DFT results

Crystal	Space group	Theory	Result
LiInGaCl5	#15	r2SCAN+rVV10	number of electrons in occupied 3p states per Cl atom 5.5; centroid of the occupied Cl 3p PDOS (E_VBM = 0) -2.91 eV
Mg5AgSn4	#123	r2SCAN	unscreened plasma energy of the conduction electrons 8.38 eV; minimum unscreened ħω_p over polarizations 5.89 eV; ħω of the lowest plasmon 12.51 eV; plasmonic quality factor −ε1/ε2 at 633 nm 1.4; total solar absorptance of an opaque surface 16 %; visible transmittance T_vis at a film thickness of 10 nm 21 %